DFT results

amorphous As40Te17Se43 (at.%) / r2SCAN+rVV10 (remark: a learned potential made the glass) / density 4.688 g/cm³ / Young's modulus 15.9 GPa / mean coordination 2.41 / mean bond length 2.489 Å / formation energy 0.00737 eV/atom
amorphous Si0.86Al0.14O0.261N1.113 / r2SCAN with HSE06's shift (remark: a learned potential made the glass) / computed Tauc gap 4.82 eV / refractive index at 633 nm 1.952
amorphous Ge21As21Se30S28 (at.%) / r2SCAN with HSE06's shift (remark: a learned potential made the glass; this method failed a lab check: Tauc gap, between like materials) / computed Tauc gap 1.89 eV
amorphous Ge35As30S35 / r2SCAN with HSE06's shift (remark: a learned potential made the glass; this method failed a lab check: Tauc gap, between like materials) / computed Tauc gap 1.10 eV